- bare W(110) versus amorphous Si3N4 with surface densities of 4.3 nm⁻² NH2 and 4.3 nm⁻² NH, initial uptake of dichlorobis(cyclopentadienyl)hafnium after the inhibitor aniline (100 Pa; a full layer wherever it stays), 10 Pa precursor partial pressure: transition-state theory on rev-vdW-DF2//r2SCAN+rVV10 (no better than guessing on published processes) (remark: this method missed its lab check on sticking probabilities; first steps on ideal surfaces, not a film's selectivity; one patch of a glass that a learned potential made; the reference surface relaxed to a lower form; the slab has a lower form; this approach missed its lab check on selectivity; uptake on W(110) may be too high) orders of magnitude by which uptake on W(110) is faster than on Si3N4 at 150 °C 6.8, orders of magnitude by which uptake on W(110) is faster than on Si3N4 at 250 °C 5.2, orders of magnitude by which uptake on W(110) is faster than on Si3N4 at 350 °C 4.4